HSE predicts that InGaNAs (Pmn2_1) has a volume per atom of 18.7 Å^3/atom.